Formula; Case; Theory; Remark; Result
the gas-phase reaction IrCp(CO)2 → Ir(CO)2 + Cp; -; ωB97M(2)//PBE0-D3(BJ); "not checked against measurements; far from the other functionals; spin-orbit coupling is treated only roughly"; bond dissociation enthalpy at 298 K 431.4 kJ/mol
the gas-phase reaction AlCl2(NCO) → AlCl2 + NCO; -; CCSD(T)//PBE0-D3(BJ); not checked against measurements; bond dissociation enthalpy at 298 K 502.0 kJ/mol
gas-phase reaction WOF4(NCMe) → WOF4 + MeCN; NCMe: acetonitrile; r2SCAN-D4//PBE0-D3(BJ); this method missed its lab check; bond dissociation enthalpy at 298 K 72.4 kJ/mol
the gas-phase reaction Ga(NH2)2(NMe2) → Ga(NH2)(NMe2) + NH2; -; r2SCAN-D4//PBE0-D3(BJ); not checked against measurements; bond dissociation enthalpy at 298 K 347.9 kJ/mol
gas-phase reaction Hf(NMe2)3(OSiMe3) → Hf(NMe2)3 + OSiMe3; -; ωB97M-V//PBE0-D3(BJ); not checked against measurements; "bond dissociation enthalpy at 298 K 590.5 kJ/mol; ΔG_rxn at 298 K and 1 bar 537 kJ/mol; ΔG_rxn at 500 K and 1 bar 498 kJ/mol; ΔG_rxn at 700 K and 1 bar 458 kJ/mol"
gas-phase reaction Ni(mmp)2 → Ni(mmp) + mmp; mmp: 1-methoxy-2-methyl-2-propoxo; ωB97M-V//PBE0-D3(BJ); not checked against measurements; "bond dissociation enthalpy at 298 K 415.6 kJ/mol; ΔG_rxn at 298 K and 1 bar 352 kJ/mol; ΔG_rxn at 500 K and 1 bar 306 kJ/mol; ΔG_rxn at 700 K and 1 bar 261 kJ/mol"
gas-phase reaction ZrCl3(Me-amd) → ZrCl2(Me-amd) + Cl; Me-amd: N,N'-dimethylacetamidinato; r2SCAN-D4//PBE0-D3(BJ); not checked against measurements; bond dissociation enthalpy at 298 K 464.5 kJ/mol
gas-phase reaction RhCp(vtms)(CO) → RhCp(vtms) + CO; vtms: vinyltrimethylsilane; r2SCAN-D4//PBE0-D3(BJ); not checked against measurements; bond dissociation enthalpy at 298 K 197.2 kJ/mol
gas-phase reaction AlH3 → AlH2 + H; -; ωB97M(2)//PBE0-D3(BJ); not checked against measurements; bond dissociation enthalpy at 298 K 356.1 kJ/mol
gas-phase reaction HfBr(NMe2)3 → HfBr(NMe2)2 + NMe2; -; PBE0-D3(BJ); not checked against measurements; "bond dissociation enthalpy at 298 K 387.7 kJ/mol; reaction entropy at 298 K and 1 bar 206 J/(mol K)"
the gas-phase reaction NbO(NEt2)3 → NbO(NEt2)2 + NEt2; -; ωB97M(2)//PBE0-D3(BJ); not checked against measurements; bond dissociation enthalpy at 298 K 355.9 kJ/mol
gas-phase reaction MoCp2H2 → MoCpH2 + Cp; -; r2SCAN-D4//PBE0-D3(BJ); "not checked against measurements; a ground state's spin is unsure"; bond dissociation enthalpy at 298 K 470.8 kJ/mol
gas-phase reaction Ti(OMe)4(thf) → Ti(OMe)4 + THF; thf: tetrahydrofuran; CCSD(T)//PBE0-D3(BJ); not checked against measurements; bond dissociation enthalpy at 298 K 52.8 kJ/mol
gas-phase reaction PFCl2 → PCl2 + F; -; PBE0-D3(BJ); -; "bond dissociation enthalpy at 298 K 468.7 kJ/mol; reaction entropy at 298 K and 1 bar 137 J/(mol K)"
gas-phase reaction MoCl2(OH)3 → MoCl2(OH)2 + OH; -; r2SCAN-D4//PBE0-D3(BJ); not checked against measurements; bond dissociation enthalpy at 298 K 310.9 kJ/mol
gas-phase reaction Ag(iPr-fmd) → Ag + iPr-fmd; iPr-fmd: N,N'-diisopropylformamidinato; r2SCAN-D4//PBE0-D3(BJ); not checked against measurements; bond dissociation enthalpy at 298 K 189.2 kJ/mol